Computed values

Within r2SCAN+U, ScWO<sub>3</sub> (No. 148) is found to have a magnetic moment per atom of 0.0 μB per atom. CuAg<sub>2</sub>P (No. 63) was studied in r2SCAN+rVV10, where its formation energy per atom equals 0.0 eV/atom.